First-principles data

[r2SCAN+rVV10 with HSE06 band edges] P4/mmm K2PtCl4(111) on P42/mnm SnO2(100): valence-band edge of the film above that of the substrate = 2.03 eV, conduction-band edge of the film above that of the substrate = 2.24 eV
[r2SCAN+rVV10 with HSE06 band edges] Ho2O3(110) covered by YAlO3(100), lattice match 2 (remark: 4f levels left out): valence-band edge of the film above that of the substrate = -0.652 eV, conduction-band edge of the film above that of the substrate = 1.17 eV
[r2SCAN+rVV10 with HSE06 band edges] R3m BaTiO3(11-20) on P42/mnm GeO2(110): valence-band edge of the film above that of the substrate = 0.562 eV, conduction-band edge of the film above that of the substrate = 0.479 eV
[r2SCAN+rVV10 with HSE06 band edges] Sc4C3(100) covered by ZrGeO4(001): valence-band edge of the film above that of the substrate = -4.53 eV, conduction-band edge of the film above that of the substrate = 0.327 eV
[r2SCAN+rVV10 with HSE06 band edges] CdP2(100) covered by AlN(11-20): valence-band edge of the film above that of the substrate = -1.69 eV, conduction-band edge of the film above that of the substrate = 1.84 eV
[r2SCAN+rVV10 with HSE06 band edges] Cu2O(110) covered by PrOI(001) (remark: 4f levels left out): valence-band edge of the film above that of the substrate = -2.66 eV, conduction-band edge of the film above that of the substrate = -0.292 eV
[r2SCAN+rVV10 with HSE06 band edges] TiO2(100) [P42/mnm] covered by MgTa2O6(100): valence-band edge of the film above that of the substrate = -0.308 eV, conduction-band edge of the film above that of the substrate = 0.761 eV
[r2SCAN+rVV10 with HSE06 band edges] AlF3(01-12) covered by Si2N2O(110): valence-band edge of the film above that of the substrate = 7.98 eV, conduction-band edge of the film above that of the substrate = 3.88 eV
[r2SCAN+rVV10 with HSE06 band edges] c-BN(110) covered by GaSb(110): valence-band edge of the film above that of the substrate = 2.28 eV, conduction-band edge of the film above that of the substrate = -2.90 eV
[r2SCAN+rVV10 with HSE06 band edges] I41/amd ZrSiO4(100) on P-4m2 InGaSb2(001) [zincblende (100)]: valence-band edge of the film above that of the substrate = -5.43 eV, conduction-band edge of the film above that of the substrate = 0.952 eV
[r2SCAN+rVV10 with HSE06 band edges] CuBSe2(101) covered by GdTaO4(001) (remark: 4f levels left out): valence-band edge of the film above that of the substrate = -3.72 eV, conduction-band edge of the film above that of the substrate = -0.468 eV
[r2SCAN+rVV10 with HSE06 band edges] GdNbO4(010) covered by Bi2O3(010), lattice match 2 (remark: 4f levels left out): valence-band edge of the film above that of the substrate = 1.85 eV, conduction-band edge of the film above that of the substrate = -0.275 eV
[r2SCAN+rVV10 with HSE06 band edges] InSb(100) covered by CaTe(100), lattice match 2: valence-band edge of the film above that of the substrate = -1.19 eV, conduction-band edge of the film above that of the substrate = 0.745 eV
[r2SCAN+rVV10 with HSE06 band edges] I-42d AgInTe2(001) on Pm-3m Ca3SnO(100): valence-band edge of the film above that of the substrate = -1.24 eV, conduction-band edge of the film above that of the substrate = -0.685 eV
[r2SCAN+rVV10 with HSE06 band edges] cubic ZrO2(110) covered by MgS(100), lattice match 2: valence-band edge of the film above that of the substrate = 1.57 eV, conduction-band edge of the film above that of the substrate = 0.411 eV
[r2SCAN+rVV10 with HSE06 band edges] Li3TaO4(001) covered by MgRh2O4(100): valence-band edge of the film above that of the substrate = 0.898 eV, conduction-band edge of the film above that of the substrate = -2.14 eV
[r2SCAN+rVV10 with HSE06 band edges] Pmc21 AlGaN2(010) [wurtzite (10-10)] on P3121 Se(10-10): valence-band edge of the film above that of the substrate = -1.76 eV, conduction-band edge of the film above that of the substrate = 1.06 eV
[r2SCAN+rVV10 with HSE06 band edges] CaTe(100) covered by MgTe2(100): valence-band edge of the film above that of the substrate = -0.344 eV, conduction-band edge of the film above that of the substrate = -0.626 eV
[r2SCAN+rVV10 with HSE06 band edges] Pm-3m BaZrO3(110) on F-43m CdS(110): valence-band edge of the film above that of the substrate = -1.24 eV, conduction-band edge of the film above that of the substrate = 1.33 eV
[r2SCAN+rVV10 with HSE06 band edges] I-42d CuGaSe2(101) on P2/c ZnWO4(010): valence-band edge of the film above that of the substrate = 2.65 eV, conduction-band edge of the film above that of the substrate = -0.338 eV
[r2SCAN+rVV10 with HSE06 band edges] HfO2(010) [Pbca] covered by CsCuO(100), lattice match 2: valence-band edge of the film above that of the substrate = 2.98 eV, conduction-band edge of the film above that of the substrate = -0.844 eV
[r2SCAN+rVV10 with HSE06 band edges] CdO(100) covered by InSe(0001) [P63/mmc]: valence-band edge of the film above that of the substrate = -0.138 eV, conduction-band edge of the film above that of the substrate = 0.105 eV
[r2SCAN+rVV10 with HSE06 band edges] ZnSe(110) covered by BP(110): valence-band edge of the film above that of the substrate = 0.698 eV, conduction-band edge of the film above that of the substrate = 0.307 eV
[r2SCAN+rVV10 with HSE06 band edges] Cu2O(111) covered by CaSnF6(01-12): valence-band edge of the film above that of the substrate = -5.69 eV, conduction-band edge of the film above that of the substrate = 0.324 eV